Simulation summary

Within DFT-PBEsol, TiIrNiZn in I-4m2 is found to have an E_f of -0.57 eV atom⁻¹.
Within DFT-PBEsol, VCo3Zn2 in P4/mmm, #123 is found to have an E_f of -0.13 eV atom⁻¹.
Within OFR2, WCrB2 in Amm2, #38 is found to have an E_f of -0.41 eV atom⁻¹.
Zr2Co2BiSb in P-4m2, #115 ((2+2) SL) was studied in vdW-DF2, where its E_f equals -0.46 eV atom⁻¹.
SrGe3Si in I4mm, #107 was studied in DFT-PBEsol, where its E_f equals -0.22 eV atom⁻¹.
Sr2LuWO6 in C2/m was studied in AM05, where its E_f equals -2.97 eV atom⁻¹.
Within PET-OMAD-S+D3(BJ) (machine-learned potential), SbNSe in P21/c (remark: doubtful: the cell isn't fully relaxed) is found to have an E_f of 0.03 eV atom⁻¹.
CaCd3O4 in Pm-3m, #221 was studied in DFT (LDA) (remark: doubtful: it includes the strain energy of another functional's geometry), where its E_f equals -1.77 eV atom⁻¹.
Within DFT-HSE06, BaSr5Zr6O18 in P-6m2, #187 is found to have an E_f of -3.31 eV atom⁻¹.
Within HSE06+D3(BJ), Sr4Te2BrCl3 in Cm is found to have an E_f of -2.45 eV atom⁻¹.
NiCu2Al in P4/mmm, #123 was studied in DFT-PBEsol, where its E_f equals -0.30 eV atom⁻¹.
MgCd3S3Se in Pm was studied in DFT-r2SCAN, where its E_f equals -1.01 eV atom⁻¹.
Within WC, Y2NbVO8 in I-4m2, #119 (remark: doubtful: it includes the strain energy of another functional's geometry) is found to have an E_f of -3.12 eV atom⁻¹.
Within DFT-r2SCAN, Ti3WCu2 in P4/mmm, #123 is found to have an E_f of -0.04 eV atom⁻¹.
Within HSE06+D3(BJ), Al5N4 in R-3m, #166 is found to have an E_f of -1.21 eV atom⁻¹.
Within vdW-DF2, ZnAl2GeN4 in I-42m, #121 is found to have an E_f of -1.03 eV atom⁻¹.
LuAu4 in I4/mmm was studied in DFT-r2SCAN, where its E_f equals -0.52 eV atom⁻¹.
Within DFT-PBEsol, Mg2HgZnTe4 in P3m1, #156 is found to have an E_f of -0.53 eV atom⁻¹.
Measurements on ZrSi (orthorhombic) find a formation enthalpy of -35.4 kcal/mol. Within DFT-PBEsol, zirconium monosilicide in Cmcm, #63 is found to have an E_f of -0.53 eV atom⁻¹.
Zr2TiTe6 in P-3m1 was studied in rVV10, where its E_f equals -0.77 eV atom⁻¹.
Ac4AsPH4Br2 in C2/m, #12 was studied in DFT (LDA), where its E_f equals -1.38 eV atom⁻¹.
In2Ga2BAs5 in I-4m2, #119 was studied in PET-OMAD-S (machine-learned potential), where its E_f equals -0.05 eV atom⁻¹.
Within vdW-DF3-opt2, HfRe3S6Te2 in P3m1, #156 is found to have an E_f of -0.51 eV atom⁻¹.
Experiment gives BaBr2 (C23, Pnma) a formation enthalpy of -754.5 kJ/mol (298 K). fluorite-type barium bromide was studied in DFT-r2SCAN, where its E_f equals -2.67 eV atom⁻¹.
In3GaSe6 in R3, #146 was studied in DFT-PBEsol, where its E_f equals -0.45 eV atom⁻¹.
Within DFT-HSE06, BaCa2O3 in Immm is found to have an E_f of -2.75 eV atom⁻¹.
V4InSnC2 in P-6m2 was studied in DFT (LDA), where its E_f equals -0.44 eV atom⁻¹.
Mg3PdGa2Al3 in P-62m, #189 was studied in r2SCAN+SOC, where its E_f equals -0.33 eV atom⁻¹.
MgCd2HgTe4 in Amm2, #38 was studied in DFT-r2SCAN, where its E_f equals -0.59 eV atom⁻¹.
TaRuC in P-62m, #189 was studied in PET-OMAD-S (machine-learned potential), where its E_f equals -0.02 eV atom⁻¹.
Within optB88-vdW, Ta3Ru in Cmcm, #63 is found to have an E_f of -0.23 eV atom⁻¹.
PbCd3Se4 in Cm, #8 was studied in r2SCAN+rVV10, where its E_f equals -0.63 eV atom⁻¹.